[optB88-vdW//r2SCAN+rVV10] clean Ru(0001), reaction Ru(EtCp)(NC4H4) → Ru(EtCp)* + NC4H4* (Ru(EtCp)(NC4H4) = (ethylcyclopentadienyl)(pyrrolyl)ruthenium), 1.01 nm² surface unit cell (remark: r2SCAN+rVV10 missed its lab check on barriers; a higher saddle may lie on the way; crowded by its periodic images): transition-state energy relative to the separated reactants = -3.15 eV
[r2SCAN+rVV10] amorphous Si3N4 with 4.3 NH2 and 4.3 NH per 100 Å² of surface, reaction N-H* + Hf(NMe2)4 → N-Hf(NMe2)3* + HNMe2 (Hf(NMe2)4 = tetrakis(dimethylamido)hafnium) at a full inhibitor layer of butylamine (bound by BuNH2 → C4H11N*; 1.7 per nm²), less one molecule per cell,, 1.16 nm² surface unit cell (remark: not checked against measurements; its edge-sharing tetrahedra may be unusually reactive; one patch of a glass that a learned potential made; the slab has a lower form): transition-state energy relative to the separated reactants = -1.14 eV, E_a from the adsorbed state = 0.39 eV, transition-state energy difference between the inhibited and uninhibited surfaces (inhibited − uninhibited, each at its best site) = -0.23 eV, E(adsorbed products) − E(separated reactants) = -1.17 eV, ΔE_r for non-interacting reactants going to non-interacting products = -1.33 eV
[PBE0-D3(BJ) on r2SCAN+rVV10 geometries] phosphosilicate glass (PSG) with P:Si = 1:8 (Si32P4O74 model), reaction P-O + NH3 → P-NH2 + H-O of one molecule with one P-O bond, 3-bond average, typical sites (remark: barely checked against measurements; the glass is a bond-switching model; probably about 0.2 eV too low, to judge by coupled cluster on molecules; at some sites a higher saddle may lie on the way; at some sites the H passes by way of another atom): ΔE‡ (relative to the separated gas molecule and glass) = 1.53 eV
[r2SCAN on r2SCAN+rVV10 geometries] Si32C16O48H32 supercell representing OSG (SiCOH) with one CH2 bridge per three oxygen bridges, reaction Si-C + HF → Si-F + H-C of one molecule with one Si-C bond, one bond selected for low E_TS, r = 1.86 Å, θ(Si–C–X) = 105°/106°/126°, nearest neighbors of attacked Si: 2 O and 2 C, of leaving C: 2 H and 2 Si (remark: barely checked against measurements; the glass is a bond-switching model; probably about 0.2 eV too low, to judge by coupled cluster on molecules): ΔE‡ (relative to the separated gas molecule and glass) = 1.27 eV, activation energy relative to the molecule's lowest-energy state next to the bond = 1.58 eV
[rev-vdW-DF2//r2SCAN+rVV10] OH-terminated amorphous Al2O3 (7.2 OH nm⁻²), reaction [C4H12NSi]* + Mo(PhEt)2 → [C4H12NSi]Mo(PhEt)* + PhEt (Mo(PhEt)2 = bis(ethylbenzene)molybdenum) at a full inhibitor layer of bis(dimethylamino)dimethylsilane (bound by SiMe2(NMe2)2 + H* → SiC4H12N* + C2H7N; 1.8 per nm²), less one molecule per cell,, 1.11 nm² surface unit cell (remark: not checked against measurements; from a constrained structure, not a true saddle; one patch of a glass that a learned potential made; the slab has a lower form): transition-state energy relative to the separated reactants = 1.86 eV
[optB88-vdW//r2SCAN+rVV10] bare W(110), reaction MoF6 → MoF5* + F* at a full inhibitor layer of 3-hexyne (bound by hexyne → C6H9* + ½ H2; 3.4 per nm²), 1.48 nm² cell (remark: not checked against measurements; from a constrained structure, not a true saddle; its electronic state is in doubt): transition-state energy relative to the separated reactants = -0.66 eV, transition-state energy difference between the inhibited and uninhibited surfaces (inhibited − uninhibited, each at its best site) = 2.04 eV
[RPBE//r2SCAN+rVV10] clean Cu(111), reaction C6H4N3* + H2O → benzotriazole + OH* at a full inhibitor layer of benzotriazole (bound by benzotriazole → C6H4N3* + ½ H2; 4.7 per nm²), 1.48 nm² surface unit cell (remark: r2SCAN+rVV10 missed its lab check on layers' densities and losses): transition-state energy relative to the separated reactants = 0.23 eV, E(adsorbed products) − E(separated reactants) = 0.16 eV
[optB88-vdW//r2SCAN+rVV10] amorphous SiO2 with 4.1 OH per nm², reaction [C2H3O2]* + Ru(PhEt)(Et-chd) → [C2H3O2]Ru(PhEt)* + Et-chd (Ru(PhEt)(Et-chd) = (1-ethyl-1,4-cyclohexadiene)(ethylbenzene)ruthenium) at a full inhibitor layer of acetic acid (bound by AcOH + OH* → C2H3O2* + H2O; 3.4 per nm²), 1.45 nm² cell (remark: not checked against measurements; from a constrained structure, not a true saddle; one patch of a glass that a learned potential made; the products lie above the transition state; the slab has a lower form): transition-state energy relative to the separated reactants = 1.06 eV
[rev-vdW-DF2//r2SCAN+rVV10] bare TiN(100), reaction RuCp2 → C10H9Ru* + H* (by C-H scission, on the surface's metal atoms; RuCp2 = bis(cyclopentadienyl)ruthenium) at a full inhibitor layer of aniline (bound by aniline → C6H6N* + ½ H2; 4.5 per nm²), 1.78 nm² cell (remark: not checked against measurements; from a constrained structure, not a true saddle): transition-state energy relative to the separated reactants = 3.42 eV, transition-state energy difference between the inhibited and uninhibited surfaces (inhibited − uninhibited, each at its best site) = 2.59 eV
[rev-vdW-DF2//r2SCAN+rVV10] amorphous HfO2 with 6.7 OH per nm², reaction HfCl4 → HfCl3* + Cl* at a full inhibitor layer of acetic acid (bound by AcOH + OH* → C2H3O2* + H2O; 6.7 per nm²), 1.19 nm² cell (remark: not checked against measurements; from a constrained structure, not a true saddle; one patch of a glass that a learned potential made; other bonds change too): transition-state energy relative to the separated reactants = 3.12 eV, E_a from the adsorbed state = 4.48 eV, transition-state energy difference between the inhibited and uninhibited surfaces (inhibited − uninhibited, each at its best site) = 4.88 eV
[rev-vdW-DF2//r2SCAN+rVV10] OH-terminated amorphous TiO2 (4.1 OH nm⁻²), reaction O-H* + Hf(NMe2)4 → O-Hf(NMe2)3* + HNMe2 (Hf(NMe2)4 = tetrakis(dimethylamido)hafnium) at a full inhibitor layer of 3-hexyne (bound by hexyne + H* → C6H11*; 2.7 per nm²), less one molecule per cell,, 1.46 nm² surface unit cell (remark: not checked against measurements; one patch of a glass that a learned potential made; the top may be a constrained point on the way into the layer): transition-state energy relative to the separated reactants = -0.25 eV, transition-state energy difference between the inhibited and uninhibited surfaces (inhibited − uninhibited, each at its best site) = 1.51 eV
[rev-vdW-DF2//r2SCAN+rVV10] bare Co(0001), reaction Ru(tmm)(CO)3 → C7H5O3Ru* + H* (by C-H scission; Ru(tmm)(CO)3 = tricarbonyl(trimethylenemethane)ruthenium) at a full inhibitor layer of (dimethylamino)trimethylsilane (bound by SiMe3(NMe2) → SiC5H14N* + ½ H2; 2.0 per nm²), 1.47 nm² cell (remark: not checked against measurements; the inhibitors move aside, over an unknown barrier; the top may be a constrained point on the way into the layer): transition-state energy relative to the separated reactants = 0.10 eV, transition-state energy difference between the inhibited and uninhibited surfaces (inhibited − uninhibited, each at its best site) = 2.29 eV